First-principles data

## VNiP2S6 [C2]
rVV10 results
maximum spin magnetic moment on a single atom: 2.094 Bohr magnetons